First-principles data

crystal  system  method  remark  result
a-In-Zn-O (cation ratio In:Zn = 5:1)  O atom (bonded to 3 In and 1 Zn; 3.06 Å from the defect) at interstitial H (charge -1; as H on metal; nearest metals In at 1.8 Å, In at 1.9 Å, In at 3.0 Å, In at 3.5 Å and Zn at 3.6 Å)  r2SCAN  not checked against measurements; a learned potential made the glass; usually not the lowest form at this charge; without the cell's charged background, about 0.2 eV higher per unit of positive charge; with the core hole its sign may differ  initial-state O 1s binding-energy shift (relative to its element's mean in the defect-free film) -0.08 eV; initial-state O 1s binding-energy shift (relative to the same atom without the defect) -0.12 eV
amorphous In-Ga-Zn oxide (In:Ga:Zn = 10:1:1)  O atom (neighbours Zn at 2.06 Å (which has 5 O), In at 2.10 Å (5 O), In at 2.17 Å (6 O), In at 2.19 Å (6 O)), defect-free, quenched sample 5  r2SCAN  not checked against measurements; a learned potential made the glass  initial-state O 1s binding-energy shift (relative to its element's mean in the defect-free film) -0.07 eV
glassy Ga2O3  O atom (bonded to 3 Ga; 3.69 Å from the defect) at interstitial H (charge +1; as a hydroxyl; nearest metals Ga at 2.4 Å, Ga at 2.7 Å, Ga at 3.1 Å, Ga at 3.3 Å and Ga at 3.3 Å)  r2SCAN  not checked against measurements; a learned potential made the glass; without the cell's charged background, about 0.2 eV higher per unit of positive charge; with the core hole its sign may differ  initial-state O 1s binding-energy shift (relative to its element's mean in the defect-free film) -0.23 eV; initial-state O 1s binding-energy shift (relative to the same atom without the defect) -0.02 eV
amorphous Ga-Zn oxide (Ga:Zn = 1:2)  O atom (bonded to 4 Zn; 3.00 Å from the defect) at interstitial H (charge -1; as a hydroxyl; nearest metals Zn at 2.2 Å, Zn at 2.4 Å, Zn at 2.4 Å, Zn at 2.5 Å and Zn at 2.6 Å)  r2SCAN  not checked against measurements; a learned potential made the glass; metals trap two of the electrons, and in HSE06 such forms are almost never as stable as charge +1; includes a lasting rearrangement of the glass; without the cell's charged background, about 0.2 eV higher per unit of positive charge; with the core hole its sign may differ  initial-state O 1s binding-energy shift (relative to its element's mean in the defect-free film) 0.28 eV; initial-state O 1s binding-energy shift (relative to the same atom without the defect) 0.24 eV
amorphous InGaZnO4 (cooled at 3 K/ps)  O atom (bonded to 2 In and 2 Zn; 3.01 Å from the defect) at interstitial H (charge -1; as a hydroxyl; nearest metals Zn at 2.5 Å, In at 2.6 Å, In at 2.7 Å, In at 2.7 Å and In at 2.7 Å)  r2SCAN  not checked against measurements; a learned potential made the glass; metals trap two of the electrons, and in HSE06 such forms are almost never as stable as charge +1; includes a lasting rearrangement of the glass; without the cell's charged background, about 0.2 eV higher per unit of positive charge; with the core hole its sign may differ  initial-state O 1s binding-energy shift (relative to its element's mean in the defect-free film) -0.11 eV; initial-state O 1s binding-energy shift (relative to the same atom without the defect) 0.47 eV
amorphous In-Ga oxide (In:Ga = 1:1)  O atom (bonded to 2 In and 1 Ga; 2.18 Å from the defect) at an O vacancy holding one H (charge -1; as H on metal; the missing O was bonded to 1 In and 3 Ga; nearest metals In at 1.5 Å, Ga at 1.7 Å, Ga at 2.1 Å, Ga at 2.7 Å and Ga at 3.0 Å)  r2SCAN  not checked against measurements; a learned potential made the glass; metals trap two of the electrons, and in HSE06 such forms are almost never as stable as charge +1; includes a lasting rearrangement of the glass; without the cell's charged background, about 0.2 eV higher per unit of positive charge; with the core hole its sign may differ  initial-state O 1s binding-energy shift (relative to its element's mean in the defect-free film) -0.47 eV; initial-state O 1s binding-energy shift (relative to the same atom without the defect) -0.18 eV
a-In-Ga-O (cation ratio In:Ga = 3:1)  O atom (bonded to 2 In and 1 Ga; 3.95 Å from the defect) at an O vacancy (charge 0; the missing O was bonded to 3 In; nearest metals In at 1.6 Å, In at 1.8 Å, In at 2.3 Å, Ga at 3.6 Å and In at 3.8 Å)  r2SCAN  not checked against measurements; a learned potential made the glass; with the core hole its sign may differ  initial-state O 1s binding-energy shift (relative to its element's mean in the defect-free film) 0.05 eV; initial-state O 1s binding-energy shift (relative to the same atom without the defect) -0.14 eV
a-In-Zn-O (cation ratio In:Zn = 1:5)  O atom (bonded to 1 In and 3 Zn; 2.65 Å from the defect) at an O vacancy holding one H (charge -1; as H on metal; the missing O was bonded to 1 In and 3 Zn; nearest metals Zn at 1.6 Å, Zn at 1.9 Å, In at 2.1 Å, Zn at 2.5 Å and Zn at 3.1 Å)  r2SCAN  not checked against measurements; a learned potential made the glass; it may ionize in a larger cell; metals trap two of the electrons, and in HSE06 such forms are almost never as stable as charge +1; without the cell's charged background, about 0.2 eV higher per unit of positive charge; with the core hole its sign may differ  initial-state O 1s binding-energy shift (relative to its element's mean in the defect-free film) -0.04 eV; initial-state O 1s binding-energy shift (relative to the same atom without the defect) -0.12 eV
amorphous 2:1:3 indium-gallium-zinc oxide  O atom (bonded to 2 In and 2 Zn; 3.58 Å from the defect) at an O vacancy (charge 0; the missing O was bonded to 1 In and 3 Zn; nearest metals In at 1.4 Å, Zn at 1.9 Å, Zn at 2.0 Å, Zn at 2.2 Å and Zn at 3.2 Å)  r2SCAN  not checked against measurements; a learned potential made the glass; with the core hole its sign may differ  initial-state O 1s binding-energy shift (relative to its element's mean in the defect-free film) 0.24 eV; initial-state O 1s binding-energy shift (relative to the same atom without the defect) 0.09 eV
a-In-Zn-O (cation ratio In:Zn = 1:1)  O atom (bonded to 3 In; to 3 In and 1 Zn without the defect; 2.98 Å from the defect) at an O vacancy with one H 2.2 Å away (charge -1; as H on metal; the missing O was bonded to 2 In and 1 Zn; the metals nearest to the vacant site are In at 1.6 Å, In at 1.8 Å, Zn at 2.3 Å, In at 3.2 Å and In at 3.3 Å)  r2SCAN  not checked against measurements; a learned potential made the glass; the structure isn't a minimum in HSE06; it may ionize in a larger cell; metals trap two of the electrons, and in HSE06 such forms are almost never as stable as charge +1; without the cell's charged background, about 0.2 eV higher per unit of positive charge; with the core hole its sign may differ  initial-state O 1s binding-energy shift (relative to its element's mean in the defect-free film) -0.15 eV; initial-state O 1s binding-energy shift (relative to the same atom without the defect) -0.27 eV
amorphous 1:4:1 indium-gallium-zinc oxide  O atom (bonded to 1 In and 2 Ga; 2.73 Å from the defect) at interstitial H (charge +1; as a hydroxyl; nearest metals Ga at 2.3 Å, In at 2.5 Å, In at 2.5 Å, Ga at 2.6 Å and Ga at 2.8 Å)  r2SCAN  not checked against measurements; a learned potential made the glass; without the cell's charged background, about 0.2 eV higher per unit of positive charge; with the core hole its sign may differ  initial-state O 1s binding-energy shift (relative to its element's mean in the defect-free film) 0.53 eV; initial-state O 1s binding-energy shift (relative to the same atom without the defect) 0.33 eV
amorphous In-Ga oxide (In:Ga = 1:2)  O atom (bonded to 3 In and 1 Ga; 2.95 Å from the defect) at an O vacancy holding one H (charge +1; as H on metal; the missing O was bonded to 1 In and 2 Ga; nearest metals Ga at 1.9 Å, In at 2.3 Å, Ga at 2.5 Å, Ga at 2.8 Å and Ga at 3.5 Å)  r2SCAN  not checked against measurements; a learned potential made the glass; without the cell's charged background, about 0.2 eV higher per unit of positive charge; with the core hole its sign may differ  initial-state O 1s binding-energy shift (relative to its element's mean in the defect-free film) -0.17 eV; initial-state O 1s binding-energy shift (relative to the same atom without the defect) 0.04 eV
amorphous 3:1:2 indium-gallium-zinc oxide  O atom (bonded to 3 In and 1 Ga; 3.62 Å from the defect) at interstitial H (charge +1; as a hydroxyl; nearest metals Ga at 2.3 Å, In at 2.7 Å, In at 2.7 Å, In at 2.9 Å and In at 2.9 Å)  r2SCAN  not checked against measurements; a learned potential made the glass; includes a lasting rearrangement of the glass; without the cell's charged background, about 0.2 eV higher per unit of positive charge; with the core hole its sign may differ  initial-state O 1s binding-energy shift (relative to its element's mean in the defect-free film) 0.27 eV; initial-state O 1s binding-energy shift (relative to the same atom without the defect) -0.20 eV
a-In-Zn-O (cation ratio In:Zn = 1:2)  O atom (bonded to 4 Zn; to 1 In and 4 Zn without the defect; 2.50 Å from the defect) at an O vacancy (charge +2; the missing O was bonded to 3 Zn; nearest metals Zn at 2.1 Å, Zn at 2.2 Å, Zn at 2.8 Å, Zn at 2.8 Å and Zn at 3.2 Å)  r2SCAN  not checked against measurements; a learned potential made the glass; without the cell's charged background, about 0.2 eV higher per unit of positive charge; with the core hole its sign may differ  initial-state O 1s binding-energy shift (relative to its element's mean in the defect-free film) 0.31 eV; initial-state O 1s binding-energy shift (relative to the same atom without the defect) 0.33 eV
amorphous In-Ga oxide (In:Ga = 1:5)  O atom (bonded to 3 Ga; 2.73 Å from the defect) at an O vacancy holding one H (charge -1; as H on metal; the missing O was bonded to 3 Ga; nearest metals Ga at 1.4 Å, Ga at 1.9 Å, Ga at 2.0 Å, Ga at 3.2 Å and Ga at 3.5 Å)  r2SCAN  not checked against measurements; a learned potential made the glass; metals trap two of the electrons, and in HSE06 such forms are almost never as stable as charge +1; without the cell's charged background, about 0.2 eV higher per unit of positive charge; with the core hole its sign may differ  initial-state O 1s binding-energy shift (relative to its element's mean in the defect-free film) -0.38 eV; initial-state O 1s binding-energy shift (relative to the same atom without the defect) 0.17 eV
a-Ga-Zn-O (cation ratio Ga:Zn = 2:1)  O atom (bonded to 1 Ga and 2 Zn; 3.39 Å from the defect) at interstitial H (charge -1; as H on metal; nearest metals Zn at 1.7 Å, Ga at 1.7 Å, Ga at 2.8 Å, Ga at 3.0 Å and Ga at 3.4 Å)  r2SCAN  not checked against measurements; a learned potential made the glass; usually not the lowest form at this charge; without the cell's charged background, about 0.2 eV higher per unit of positive charge; with the core hole its sign may differ  initial-state O 1s binding-energy shift (relative to its element's mean in the defect-free film) -0.87 eV; initial-state O 1s binding-energy shift (relative to the same atom without the defect) -0.12 eV
amorphous Ga-Zn oxide (Ga:Zn = 1:1)  O atom (bonded to 1 Ga and 2 Zn; 3.23 Å from the defect) at interstitial H (charge +1; as a hydroxyl; nearest metals Ga at 2.4 Å, Ga at 2.5 Å, Ga at 2.6 Å, Zn at 2.9 Å and Zn at 3.1 Å)  r2SCAN  not checked against measurements; a learned potential made the glass; includes a lasting rearrangement of the glass; without the cell's charged background, about 0.2 eV higher per unit of positive charge; with the core hole its sign may differ  initial-state O 1s binding-energy shift (relative to its element's mean in the defect-free film) -0.40 eV; initial-state O 1s binding-energy shift (relative to the same atom without the defect) -0.06 eV
amorphous 2:3:1 indium-gallium-zinc oxide  O atom (bonded to 1 In, 1 Ga and 1 Zn; 3.18 Å from the defect) at interstitial H (charge -1; as H on metal; nearest metals Ga at 1.7 Å, Zn at 1.7 Å, Ga at 2.5 Å, In at 3.5 Å and In at 3.6 Å)  r2SCAN  not checked against measurements; a learned potential made the glass; usually not the lowest form at this charge; includes a lasting rearrangement of the glass; without the cell's charged background, about 0.2 eV higher per unit of positive charge; with the core hole its sign may differ  initial-state O 1s binding-energy shift (relative to its element's mean in the defect-free film) 0.02 eV; initial-state O 1s binding-energy shift (relative to the same atom without the defect) 0.08 eV
amorphous 4:2:3 indium-gallium-zinc oxide  O atom (bonded to 1 In and 3 Zn; 3.74 Å from the defect) at an O vacancy with one H 3.7 Å away (charge -1; as H on metal; the missing O was bonded to 1 In, 1 Ga and 2 Zn; the metals nearest to the vacant site are Zn at 1.6 Å, In at 2.0 Å, In at 2.2 Å, Zn at 2.3 Å and Ga at 3.0 Å)  r2SCAN  not checked against measurements; a learned potential made the glass; it may ionize in a larger cell; metals trap two of the electrons, and in HSE06 such forms are almost never as stable as charge +1; without the cell's charged background, about 0.2 eV higher per unit of positive charge; with the core hole its sign may differ  initial-state O 1s binding-energy shift (relative to its element's mean in the defect-free film) -0.42 eV; initial-state O 1s binding-energy shift (relative to the same atom without the defect) -0.02 eV
amorphous 1:2:1 indium-gallium-zinc oxide  O atom (bonded to 2 Ga and 1 Zn; 2.73 Å from the defect) at an O vacancy holding one H (charge +1; as H on metal; the missing O was bonded to 2 Ga and 1 Zn; nearest metals Ga at 1.7 Å, Zn at 2.2 Å, Ga at 2.9 Å, Ga at 3.0 Å and Zn at 3.3 Å)  r2SCAN  not checked against measurements; a learned potential made the glass; includes a lasting rearrangement of the glass; without the cell's charged background, about 0.2 eV higher per unit of positive charge; with the core hole its sign may differ  initial-state O 1s binding-energy shift (relative to its element's mean in the defect-free film) -0.69 eV; initial-state O 1s binding-energy shift (relative to the same atom without the defect) 0.04 eV
a-In-Zn-O (cation ratio In:Zn = 2:1)  O atom (neighbours Zn at 1.92 Å (which has 4 O), In at 2.05 Å (5 O), In at 2.12 Å (5 O); 2.5 Å from the defect) at an O vacancy (charge +2; the missing O was bonded to 3 In and 1 Zn; nearest metals In at 2.3 Å, In at 2.5 Å, In at 2.6 Å, In at 2.8 Å and Zn at 2.9 Å)  r2SCAN  not checked against measurements; a learned potential made the glass; includes a lasting rearrangement of the glass; without the cell's charged background, about 0.2 eV higher per unit of positive charge; with the core hole its sign may differ  initial-state O 1s binding-energy shift (relative to its element's mean in the defect-free film) -0.35 eV; initial-state O 1s binding-energy shift (relative to the same atom without the defect) -0.54 eV
amorphous 2:1:2 indium-gallium-zinc oxide  O atom (bonded to 1 In and 3 Zn; 2.52 Å from the defect) at an O vacancy holding one H (charge -1; as H on metal; the missing O was bonded to 1 Ga and 3 Zn; nearest metals Zn at 1.7 Å, Ga at 2.1 Å, Zn at 2.5 Å, Zn at 2.8 Å and In at 2.8 Å)  r2SCAN  not checked against measurements; a learned potential made the glass; it may ionize in a larger cell; metals trap two of the electrons, and in HSE06 such forms are almost never as stable as charge +1; without the cell's charged background, about 0.2 eV higher per unit of positive charge; with the core hole its sign may differ  initial-state O 1s binding-energy shift (relative to its element's mean in the defect-free film) 0.17 eV; initial-state O 1s binding-energy shift (relative to the same atom without the defect) 0.35 eV
amorphous 5:1:6 indium-gallium-zinc oxide  O atom (bonded to 2 In and 1 Zn; 3.21 Å from the defect) at an O vacancy (charge 0; the missing O was bonded to 4 Zn; nearest metals Zn at 1.5 Å, Zn at 1.6 Å, Zn at 1.7 Å, Zn at 2.9 Å and Zn at 3.2 Å)  r2SCAN  not checked against measurements; a learned potential made the glass; with the core hole its sign may differ  initial-state O 1s binding-energy shift (relative to its element's mean in the defect-free film) -0.51 eV; initial-state O 1s binding-energy shift (relative to the same atom without the defect) 0.09 eV
a-Ga-Zn-O (cation ratio Ga:Zn = 1:5)  O atom (bonded to 4 Zn; 3.38 Å from the defect) at an O vacancy (charge 0; the missing O was bonded to 1 Ga and 3 Zn; nearest metals Zn at 1.4 Å, Zn at 1.8 Å, Zn at 1.9 Å, Ga at 3.0 Å and Zn at 3.4 Å)  r2SCAN  not checked against measurements; a learned potential made the glass; includes a lasting rearrangement of the glass; with the core hole its sign may differ  initial-state O 1s binding-energy shift (relative to its element's mean in the defect-free film) 0.05 eV; initial-state O 1s binding-energy shift (relative to the same atom without the defect) -0.02 eV
glassy In2O3  O atom (bonded to 4 In; 3.35 Å from the defect) at an O vacancy holding two H (charge 0; as two H on metals; the missing O was bonded to 4 In; nearest metals In at 2.1 Å, In at 2.2 Å, In at 2.4 Å, In at 2.9 Å and In at 3.9 Å)  r2SCAN  not checked against measurements; a learned potential made the glass; with the core hole its sign may differ  initial-state O 1s binding-energy shift (relative to its element's mean in the defect-free film) -0.28 eV; initial-state O 1s binding-energy shift (relative to the same atom without the defect) -0.12 eV
amorphous 1:3:6 indium-gallium-zinc oxide  O atom (bonded to 4 Zn; 3.63 Å from the defect) at an O vacancy with one H 3.7 Å away (charge -1; as H on metal; the missing O was bonded to 1 Ga and 3 Zn; the metals nearest to the vacant site are Ga at 1.3 Å, Ga at 1.7 Å, Zn at 2.3 Å, Zn at 3.3 Å and Zn at 3.4 Å)  r2SCAN  not checked against measurements; a learned potential made the glass; metals trap two of the electrons, and in HSE06 such forms are almost never as stable as charge +1; without the cell's charged background, about 0.2 eV higher per unit of positive charge; with the core hole its sign may differ  initial-state O 1s binding-energy shift (relative to its element's mean in the defect-free film) -0.29 eV; initial-state O 1s binding-energy shift (relative to the same atom without the defect) 0.15 eV
amorphous 2:1:1 indium-gallium-zinc oxide  O atom (bonded to 1 In, 1 Ga and 2 Zn; 2.74 Å from the defect) at an O vacancy with one H 2.2 Å away (charge -1; as H on metal; the missing O was bonded to 1 In and 2 Ga; the metals nearest to the vacant site are Ga at 1.0 Å, Ga at 1.8 Å, In at 2.7 Å, In at 3.0 Å and Zn at 3.4 Å)  r2SCAN  not checked against measurements; a learned potential made the glass; metals trap two of the electrons, and in HSE06 such forms are almost never as stable as charge +1; without the cell's charged background, about 0.2 eV higher per unit of positive charge; with the core hole its sign may differ  initial-state O 1s binding-energy shift (relative to its element's mean in the defect-free film) 0.27 eV; initial-state O 1s binding-energy shift (relative to the same atom without the defect) 0.09 eV
amorphous 3:2:1 indium-gallium-zinc oxide  O atom (neighbours Ga at 1.91 Å (which has 4 O), Zn at 2.02 Å (4 O), In at 2.16 Å (6 O), In at 2.37 Å (6 O)), quenched, defect-free, sample ID 7  r2SCAN  not checked against measurements; a learned potential made the glass  initial-state O 1s binding-energy shift (relative to its element's mean in the defect-free film) 0.53 eV
amorphous 1:1:2 indium-gallium-zinc oxide  O atom (bonded to 1 Ga and 2 Zn; 2.84 Å from the defect) at an O vacancy holding two H (charge 0; as two H on metals; the missing O was bonded to 1 Ga and 2 Zn; nearest metals Ga at 1.9 Å, Zn at 1.9 Å, Zn at 2.1 Å, Zn at 3.1 Å and Ga at 3.3 Å)  r2SCAN  not checked against measurements; a learned potential made the glass; with the core hole its sign may differ  initial-state O 1s binding-energy shift (relative to its element's mean in the defect-free film) -0.33 eV; initial-state O 1s binding-energy shift (relative to the same atom without the defect) 0.01 eV
amorphous 3:1:1 indium-gallium-zinc oxide  O atom (bonded to 3 In; 3.35 Å from the defect) at interstitial H (charge -1; as H on metal; nearest metals In at 1.9 Å, In at 2.0 Å, Zn at 2.7 Å, Ga at 2.9 Å and In at 3.4 Å)  r2SCAN  not checked against measurements; a learned potential made the glass; usually not the lowest form at this charge; without the cell's charged background, about 0.2 eV higher per unit of positive charge; with the core hole its sign may differ  initial-state O 1s binding-energy shift (relative to its element's mean in the defect-free film) -0.56 eV; initial-state O 1s binding-energy shift (relative to the same atom without the defect) -0.01 eV
a-Ga-Zn-O (cation ratio Ga:Zn = 5:1)  O atom (neighbours Ga at 1.85 Å (which has 4 O), Ga at 1.86 Å (5 O), Ga at 1.92 Å (5 O)), quenched, defect-free, sample ID 5  r2SCAN  not checked against measurements; a learned potential made the glass  initial-state O 1s binding-energy shift (relative to its element's mean in the defect-free film) -0.29 eV
amorphous In-Ga oxide (In:Ga = 2:1)  O atom (bonded to 4 In; to 5 In without the defect; 2.76 Å from the defect) at an O vacancy holding one H (charge +1; as H on metal; the missing O was bonded to 4 In; nearest metals In at 2.0 Å, In at 2.2 Å, In at 2.3 Å, In at 2.6 Å and In at 3.6 Å)  r2SCAN  not checked against measurements; a learned potential made the glass; without the cell's charged background, about 0.2 eV higher per unit of positive charge; with the core hole its sign may differ  initial-state O 1s binding-energy shift (relative to its element's mean in the defect-free film) 0.00 eV; initial-state O 1s binding-energy shift (relative to the same atom without the defect) 0.01 eV